DFT results

CHFCN + F⁺ + 2e⁻ channel in the electron ionization of gas-phase CHF2CN, parent molecule: difluoroacetonitrile by CCSD(T)//ωB97X-D3(BJ) → thermochemical threshold energy at 0 K 21.90 eV
gaseous MoMe(CO)3⁺, singlet, cation of: tricarbonyl(methyl)molybdenum by ωB97X-D3(BJ) → shortest Mo-C distance (center to ligand) 1.951 Å, longest Mo-C distance (center to ligand) 2.023 Å, smallest C-Mo-C angle 77 degrees, largest C-Mo-C angle 124 degrees
CH3CH(CH3)O adlayer on the Si/Ti-terminated Ti5Si3(0001) surface, in-plane cell area 1.44 nm² by RPBE//rev-vdW-DF2 (remark: not checked against measurements; the surface itself rearranges; a forced packing, past saturation; its magnetic state may differ from rev-vdW-DF2's; the program warned about an electronic state) → mean formation energy per adsorbate (6.3 per nm², against CH4(g), H2O(g) and H2(g)) 2.67 eV
Ta(NtBu)(NEt2)3 adsorbed on amorphous Si3N4 with 4.3 NH2 and 4.3 NH per nm², coverage 0.43 per nm², intact by r²SCAN+rVV10 (remark: one small patch, and a learned potential made the glass; the surface is metastable, as it has a lower form) → deformation energy of the surface 0.06 eV, deformation energy of the adsorbate 0.09 eV, interaction energy of the deformed adsorbate and surface -1.36 eV, nonlocal dispersion term of the adsorption energy -0.93 eV
non-crystalline HfO2 with 6.7 surface OH groups per square nanometer, isopropoxodimethylaluminium adsorbed, A = 1.19 nm² per cell by transition-state theory on rev-vdW-DF2//r²SCAN+rVV10 (remark: not checked against measurements; includes a rearrangement of the surface; one patch of a glass that a learned potential made) → Arrhenius activation energy of molecular desorption (250 °C) 2.19 eV, log10 of the rate constant of molecular desorption in s⁻¹ (150 °C) -5.2, log10 of the rate constant of molecular desorption in s⁻¹ (250 °C) -0.2, log10 of the rate constant of molecular desorption in s⁻¹ (350 °C) 3.2, log10 of the rate constant of molecular desorption in s⁻¹ (450 °C) 5.6
amorphous SiO2 with 4.1 OH per nm², reaction [CHO2]* + Hf(NMe2)4 → NMe2* + [CHO2]Hf(NMe2)3 (Hf(NMe2)4 = tetrakis(dimethylamido)hafnium) at a full inhibitor layer of HCOOH (bound by HCOOH + OH* → CHO2* + H2O; 4.1 per nm²), 1.45 nm² cell, gas at 10 Pa by transition-state theory on HSE06-D3(BJ)//r²SCAN+rVV10 (remark: not checked against measurements; an unconfirmed saddle; one patch of a glass that a learned potential made; the slab has a lower form; with estimated vibrations) → log10 of the rate constant of the reaction from the adsorbed state in s⁻¹ (250 °C) 0.2
the gas-phase dissociation GeF → Ge + F by CCSD(T)//ωB97X-D3(BJ) (remark: not checked against measurements; an atom's spin-orbit lowering may be too small) → bond dissociation energy at 0 K 5.23 eV
HfN (Fm-3m), interstitial O, under 1 bar of O2, if no compound forms by DFT-r2SCAN (remark: not checked against measurements; beyond the dilute limit, so only a formal value) → log10 of the solubility in O atoms per host atom (100 °C) 5.3, log10 of the solubility in O atoms per host atom (400 °C) 0.6, log10 of the solubility in O atoms per host atom (800 °C) -1.5